We ran HSE06@PBE on rock-salt ZnO (Fm-3m) and found that its theoretical band-gap energy is 2.42 eV. In the lab, ZnO (P63mc) shows a band gap of 3.3 eV (298 K).
We ran HSE06@PBE on SnGeSe2(11-20) (R3m) (d_slab = 6.2 Å) and found that its theoretical band-gap energy is 1.00 eV.
When a (10-10)-oriented surface of tin lead sulfide Sn2PbS3 (P-3m1) (d_slab = 3.6 Å) is calculated with PBEsol, the theoretical band-gap energy is 0.46 eV.
When the Au-Ag compound Au5Ag (C2/m) is calculated with PBEsol, the theoretical band-gap energy is 0.00 eV.